CaBi$_2$Te$_4$ [#166] was studied in r2SCAN+rVV10, where its Bader partial charge averaged over Ca sites equals 1.45 e, its Bader partial charge averaged over Bi sites equals 0.83 e and its Bader partial charge averaged over Te sites equals -0.78 e.
Within DFT (r2SCAN), Y$_2$IrPd$_3$Ge$_4$ [#99] is found to have a Bader partial charge averaged over Y sites of 1.80 e, a Bader partial charge averaged over Ir sites of -1.46 e, a Bader partial charge averaged over Pd sites of -0.77 e and a Bader partial charge averaged over Ge sites of 0.05 e.
Within DFT (r2SCAN), Au$_4$Zn$_2$In [#63] is found to have a Bader partial charge averaged over Au sites of -0.52 e, a Bader partial charge averaged over Zn sites of 0.62 e and a Bader partial charge averaged over In sites of 0.86 e.
La4SiSbS2 [P2/m] was studied in r2SCAN+rVV10, where its Bader partial charge averaged over La sites equals 1.60 e, its Bader partial charge averaged over Si sites equals -1.86 e, its Bader partial charge averaged over Sb sites equals -1.61 e and its Bader partial charge averaged over S sites equals -1.46 e.